[HSE06] CaAuAg (Imm2) (remark: without LO-TO splitting): highest zone-center phonon = 190 cm⁻¹
[PBEsol] CsTl2InCl6 (R3): electron effective mass = 1.66 electron masses
[HSE06] Na2CuAs (Cmcm, no. 63), -2% uniaxial strain along [001]: lowest optical phonon at the zone centre (negative if imaginary) = 90.48 cm⁻¹
[HSE06] Ag3SbTe4 (C2/m, no. 12): density of states within about 0.4 eV of the Fermi level = 0.353 states/eV per atom
[BEEF-vdW] Ca2ZnTe2S (Immm, no. 71): volume = 28.3 Å³ per atom
[PBEsol] AgInSe2O8 (C2/m, no. 12) (remark: doubtful): hole mass (harmonic mean over directions) = 3.417 m_e
[r2SCAN] Fe3Al2Si (P-3m1, no. 164): transverse speed of sound in a polycrystal = 4.066 km/s, elastic Debye temperature = 603.9 K
[HSE12s] ordered MgSb0.5As1.5 (C2, no. 5): longitudinal speed of sound in a polycrystal = 3.900 km/s, transverse speed of sound in a polycrystal = 2.145 km/s, elastic Debye temperature = 241.2 K
[TM] Sc3InO6 (R-3, no. 148): volume = 12.5 Å³ per atom
[r2SCAN] Cu2GeS2Te (Cm, no. 8): volume = 20.9 Å³ per atom
[PBEsol] Mg2Cd2HgTe5 (Imm2), +0.8% biaxial strain in the (100) plane (remark: doubtful): mean electronic relative permittivity = 8.128, long-wavelength refractive index (mean over directions) = 2.851
[PBEsol] VRhPtZn (I-4m2) (remark: doubtful: it relaxed to a cell whose proportions differ from the given one's by over 8%): magnetic moment = 0.06 μB per atom